Simulation summary

According to r2SCAN on HSE06 geometries, a Mg–Mg defect pair (Mg$_\text{Ga}$–Mg$_\text{Ga}$) in beta-gallium sesquioxide (charge +1, spin 3/2, on the Ga site with 6 O at a mean 2.00 Å and the Ga site with 6 O at a mean 2.00 Å, about C1 symmetry, nucleus: Ga with 4 O at 1.80 to 1.91 Å, 1.91 Å from the atom with the most spin) has an e²qQ/h for ⁶⁹Ga of 26.9 MHz and a net spin within the atom's Voronoi cell of -0.006 electrons. According to G0W0@ωB97X-D3(BJ)//ωB97X-D3(BJ), gaseous ReO3(OH) (name: hydroxotrioxorhenium) (remark: not checked against measurements) has an ionisation energy of occupied level 7, counted from the highest, degenerate levels grouped of 16.0 eV, an ionisation energy of occupied level 8, counted from the highest, degenerate levels grouped of 19.3 eV, an ionisation energy of occupied level 9, counted from the highest, degenerate levels grouped of 29.7 eV and an ionisation energy of occupied level 10, counted from the highest, degenerate levels grouped of 32.6 eV. According to RPBE//rev-vdW-DF2, SiH$_{2}$Cl$_{2}$* scission to SiHCl$_{2}$* + H* over Ni-terminated δ-phase Ni$_{2}$Si (100) (lattice axes b < a < c) carrying 2.9 preadsorbed PF$_{3}$ per nm² (1.05 nm² cell) (remark: the layer rearranges into a higher form than its reference, and a lower one may exist) has an E$_{a}$ of the reverse step, with the products adsorbed apart as the reference of 0.32 eV, a TS energy vs. gas-phase reactant of -0.31 eV and a change in transition-state energy from the clean surface, with both energies relative to the gas of 0.63 eV. At the r2SCAN ΔSCF on r2SCAN+rVV10 geometries level, a surface Si atom (bonded to H and 2 Si, and to O of the adsorbate; 0.2 Å above the adsorbate-free surface's top heavy atom; one of 2 alike) beside reacted N2O (split into N2 (with no bond to the surface) and O (on Si)) on Si(110), with one H on each top Si atom (coverage 0.80 per nm²) (remark: other products may be lower) shows a Si 2p3/2 BE (vs. E$_{vac}$ of the adsorbate-free surface, one-point calibration to experiment) of 104.92 eV, a Si 2p3/2 binding energy shift relative to the substrate peak of 1.03 eV, an initial-state term of ΔE$_{B}$(Si 2p3/2) relative to the substrate line of 0.36 eV and a ΔBE_final(Si 2p3/2) vs. substrate peak of 0.67 eV. According to HSE06 ΔSCF on r2SCAN+rVV10 geometries, a C atom (in CH3; bonded to 3 H, and to Al of the surface) of reacted AlMe3 (split into C2H6Al (on Al and O) and CH3 (on Al)) on hydroxylated α-Al$_{2}$O$_{3}$(1$\bar{1}$02) surface with 4.1 terminal and 4.1 bridging OH groups per nm² (coverage 0.82 per nm²) (remark: not checked against measurements; other products may be lower) has a ΔBE(C 1s) vs. C bonded to 3 H and Al in AlMe3(g) of -1.93 eV. At the DFT (r2SCAN) level, polar orthorhombic (Pca21) ZrO$_{2}$ with Si on 3.12% of the cation sites and Sn on 3.12% of the cation sites (stress-free, one quasi-random Zr30SiSnO64 cell, uniform polarization reversal with oxygen crossing the cation planes, through Pbcm) (remark: the same calculation in r2SCAN+rVV10 missed its lab check; real films switch at far lower fields) shows a homogeneous-switching coercive field from the path's steepest slope, forward of 16.6 MV/cm and an intrinsic coercive field for backward switching, from the steepest slope of the energy path of 17.4 MV/cm. According to RPBE//rev-vdW-DF2, (CH3)2NNH2* → CH3N(CH2)NH2* + H* on Mo(110) precovered with 4.5 N(CH3)2/nm² (simulation cell of 1.12 nm² in the surface plane) (remark: the layer rearranges into a higher form than its reference, and a lower one may exist; the barrier may be too high, as the path starts above the reactants' lowest state; the reactant is unbound in this method, so this means little) has a transition-state energy relative to the adsorbed reactant of 1.25 eV. At the transition-state theory on PBEsol level, a single W adatom on two layers of pseudomorphic Rh on Ir(111) (remark: not checked against measurements; the added element's arrangement is assumed) shows a Γ$_{hop}$ per path in the easiest direction at 25 °C of 3100 s⁻¹, a Γ$_{hop}$ per path in the easiest direction at 100 °C of 200000 s⁻¹, a Γ$_{hop}$ per path in the easiest direction at 250 °C of 2.2e+07 s⁻¹ and a Γ$_{hop}$ per path in the easiest direction at 400 °C of 3e+08 s⁻¹.